First-principles data

When cubic TaN(100)/rock-salt LiF(100) is calculated with r²SCAN+rVV10, the shortest interfacial contact distance is 2.24 Å and the interface dipole is 1.04 eV. We ran r²SCAN+rVV10 on rock-salt NaI(110)/skutterudite IrSb3(110) and found that its shortest interfacial contact distance is 2.79 Å.